## claudetite II (As2O3) in P21/c
an independent-particle absorption spectrum (r²SCAN, shifted to HSE06's gap) results
birefringence at 589 nm: 0.068
refractive index at 589 nm: 1.94
calculated height of the onset of absorption above the band gap: 0.26 eV
experiment: size of the birefringence 0.14 (claudetite, greatest minus least index), refractive index 1.92 (claudetite, at 589 nm, anisotropic crystal)

## Mg<sub>4</sub>NO<sub>4</sub>Sc in I4/m
an independent-particle absorption spectrum (r²SCAN, shifted to HSE06's gap) results
birefringence at 589 nm: 0.157
refractive index at 589 nm: 1.93
calculated height of the onset of absorption above the band gap: 0.06 eV

## Cl<sub>4</sub>F<sub>6</sub>Si<sub>3</sub> in P-1
an independent-particle absorption spectrum (r²SCAN+rVV10, shifted to HSE06's gap) results
birefringence at 589 nm: 0.194
refractive index at 589 nm: 1.61
calculated height of the onset of absorption above the band gap: 0.00 eV

## F<sub>2</sub>MoO<sub>3</sub>Sn in P1
an independent-particle absorption spectrum (r²SCAN, shifted to HSE06's gap) results
birefringence at 589 nm: 0.285
refractive index at 589 nm: 2.17
calculated height of the onset of absorption above the band gap: 0.17 eV

## F<sub>7</sub>Tc in Aea2
an independent-particle absorption spectrum (r²SCAN+rVV10, shifted to HSE06's gap) results
birefringence at 589 nm: 0.034
refractive index at 589 nm: 1.95
calculated height of the onset of absorption above the band gap: 0.02 eV

## TiGeO3 in R-3
an independent-particle absorption spectrum (r²SCAN, shifted to HSE06's gap) results
birefringence at 589 nm: 0.216
refractive index at 589 nm: 2.41
calculated height of the onset of absorption above the band gap: 0.49 eV

## Hg<sub>2</sub>InNaO<sub>4</sub> in C2/m
an independent-particle absorption spectrum (r²SCAN+rVV10, shifted to HSE06's gap) results
birefringence at 589 nm: 0.365
refractive index at 589 nm: 2.20
calculated height of the onset of absorption above the band gap: 0.46 eV

## Ge<sub>2</sub>K<sub>2</sub>O<sub>7</sub>Sn<sub>2</sub> in P-3m1
an independent-particle absorption spectrum (r²SCAN, shifted to HSE06's gap) results
birefringence at 589 nm: 0.144
refractive index at 589 nm: 1.97
calculated height of the onset of absorption above the band gap: 0.75 eV